Calculated properties

crystal; space group; method; result
orthorhombic CuInSe2; Pmc2_1; r2SCAN+rVV10; "surface energy weighted by Wulff facet area fractions 0.49 J m-2; Wulff area fraction of the main facet family 37 %; Wulff shape flatness 1.68; elongation of the Wulff polyhedron 1.23; Wulff crystal sphericity 0.87; formation energy E_f of 5 nm NPs -0.428 eV per atom"
RaSc8As4Se6; P2/m; DFT (r2SCAN); bulk modulus 64 GPa
LiIn3As2Te2; P-4m2; r2SCAN+rVV10; cell volume per atom 30.2 Å3/atom
CsSc2Hf2N5; R-3m; DFT (r2SCAN); "G 98 GPa; tensile modulus 244 GPa"
monoclinic Ba2PaSb3; C2/m; r2SCAN+rVV10; magnetic moment per atom 0.00 μB/atom
orthorhombic ZnAl8As6Se4; C222; G0W0 with spin-orbit coupling; theoretical band gap 2.73 eV
rhombohedral Ag8Ru8O27; R3m; DFT (r2SCAN); cell volume per atom 12.0 Å3/atom
hexagonal Sc2InN; P6_3/mmc; DFT (r2SCAN); cell volume per atom 17.1 Å3/atom